First-principles data

[r²SCAN+rVV10] Co₂MnSi(110) on Sr₂Ta₂O₇(010): minimum interfacial distance = 2.08 angstrom, interfacial dipole = 1.23 eV
[r²SCAN+rVV10] Si(111) on RbHoO₂(0001), coincidence cell 2: minimum interfacial distance = 3.86 angstrom